DFT results

Calculations on Fe2IrPt6 [Fmmm] with r2SCAN yield a worst-axis resistivity scaling figure of merit ρ_0 × λ of 16.0 ×10⁻¹⁶ Ω m².
Calculations on CaRh2Ga9 [P6/mmm] with r2SCAN yield a worst-axis resistivity scaling figure of merit ρ_0 × λ of 30.8 ×10⁻¹⁶ Ω m².
With r2SCAN+U, we obtain for CoRhNbO6 [P42nm] a worst-axis resistivity scaling figure of merit ρ_0 × λ of 787 ×10⁻¹⁶ Ω m² and a current spin polarization of -100 %.
With r2SCAN, we obtain for Y4AuGaO [Cmcm] a worst-axis resistivity scaling figure of merit ρ_0 × λ of 220 ×10⁻¹⁶ Ω m².
With r2SCAN+rVV10, we obtain for La4PtTe2S [P2/m] a worst-axis resistivity scaling figure of merit ρ_0 × λ of 55.8 ×10⁻¹⁶ Ω m².
Calculations on Ba6RhPtAg2 [P21/c] with r2SCAN yield a worst-axis resistivity scaling figure of merit ρ_0 × λ of 54.5 ×10⁻¹⁶ Ω m².
Calculations on Mg5Au2Ga [Pbam] with r2SCAN yield a worst-axis resistivity scaling figure of merit ρ_0 × λ of 19.8 ×10⁻¹⁶ Ω m².
With r2SCAN, we obtain for Rh3Cu5 [Cmmm] a worst-axis resistivity scaling figure of merit ρ_0 × λ of 11.2 ×10⁻¹⁶ Ω m² and a current spin polarization of 44 %.
With r2SCAN+rVV10, we obtain for Y6RuSb2 [P-62m] a worst-axis resistivity scaling figure of merit ρ_0 × λ of 59.5 ×10⁻¹⁶ Ω m² and a current spin polarization of 33 %.
Calculations on ZrTa2W [P4/mmm] with r2SCAN yield a worst-axis resistivity scaling figure of merit ρ_0 × λ of 11.2 ×10⁻¹⁶ Ω m².
Calculations on La2Pt3Al5 [Ibam] with r2SCAN yield a worst-axis resistivity scaling figure of merit ρ_0 × λ of 41.7 ×10⁻¹⁶ Ω m².
With r2SCAN, we obtain for BaIrIn [P21/c] a worst-axis resistivity scaling figure of merit ρ_0 × λ of 61.0 ×10⁻¹⁶ Ω m².
Calculations on La4Pd3Bi8 [P-4m2] with r2SCAN+rVV10 yield a worst-axis resistivity scaling figure of merit ρ_0 × λ of 101 ×10⁻¹⁶ Ω m².
Calculations on MnPtGa [P-62m] with r2SCAN yield a worst-axis resistivity scaling figure of merit ρ_0 × λ of 18.5 ×10⁻¹⁶ Ω m² and a current spin polarization of 65 %.
Calculations on Hf2Ti3As2 [C2/m] with r2SCAN yield a worst-axis resistivity scaling figure of merit ρ_0 × λ of 40.2 ×10⁻¹⁶ Ω m².
With r2SCAN, we obtain for LaEuIr2B2N2 [P4mm] a worst-axis resistivity scaling figure of merit ρ_0 × λ of 44.3 ×10⁻¹⁶ Ω m² and a current spin polarization of -40 %.
With r2SCAN, we obtain for CaFe3Si2 [P63/mmc] a worst-axis resistivity scaling figure of merit ρ_0 × λ of 84.7 ×10⁻¹⁶ Ω m² and a current spin polarization of 43 %.
Calculations on BaCuAgSb2 [I-4m2] with r2SCAN+rVV10 yield a worst-axis resistivity scaling figure of merit ρ_0 × λ of 40.5 ×10⁻¹⁶ Ω m².
With r2SCAN, we obtain for Nb2Ru5GaB2 [P4/mbm] a worst-axis resistivity scaling figure of merit ρ_0 × λ of 39.6 ×10⁻¹⁶ Ω m².
Calculations on Ca6Ag5Sn [Immm] with r2SCAN yield a worst-axis resistivity scaling figure of merit ρ_0 × λ of 19.8 ×10⁻¹⁶ Ω m².
Calculations on Mg2Pd3Sn2 [R3m] with r2SCAN yield a worst-axis resistivity scaling figure of merit ρ_0 × λ of 14.6 ×10⁻¹⁶ Ω m².
With r2SCAN, we obtain for La2Co3NiAs4 [P-4m2] a worst-axis resistivity scaling figure of merit ρ_0 × λ of 104 ×10⁻¹⁶ Ω m².
Calculations on Sm3Cu4Ge4 [Immm] with r2SCAN yield a worst-axis resistivity scaling figure of merit ρ_0 × λ of 47.7 ×10⁻¹⁶ Ω m².
Calculations on LuCo4B4 [P42/nmc] with r2SCAN yield a worst-axis resistivity scaling figure of merit ρ_0 × λ of 67.5 ×10⁻¹⁶ Ω m².
With r2SCAN, we obtain for CaMg3Zn [P21/m] a worst-axis resistivity scaling figure of merit ρ_0 × λ of 20.2 ×10⁻¹⁶ Ω m².
Calculations on Sr2RuZn6 [P-3m1] with r2SCAN yield a worst-axis resistivity scaling figure of merit ρ_0 × λ of 21.2 ×10⁻¹⁶ Ω m².
With r2SCAN, we obtain for Mg4Ga3 [P-3] a worst-axis resistivity scaling figure of merit ρ_0 × λ of 27.1 ×10⁻¹⁶ Ω m².
Calculations on CaPdSi [P21/c] with r2SCAN yield a worst-axis resistivity scaling figure of merit ρ_0 × λ of 34.1 ×10⁻¹⁶ Ω m².
With r2SCAN, we obtain for Pd2PtCu5 [I4/mmm] a worst-axis resistivity scaling figure of merit ρ_0 × λ of 13.9 ×10⁻¹⁶ Ω m².
With r2SCAN, we obtain for TiNiAg [I4mm] a worst-axis resistivity scaling figure of merit ρ_0 × λ of 29.3 ×10⁻¹⁶ Ω m².
With r2SCAN, we obtain for CuAuZn3 [Cmcm] a worst-axis resistivity scaling figure of merit ρ_0 × λ of 9.75 ×10⁻¹⁶ Ω m².
With r2SCAN, we obtain for Mg4In2Ga5 [P2/m] a worst-axis resistivity scaling figure of merit ρ_0 × λ of 13.5 ×10⁻¹⁶ Ω m².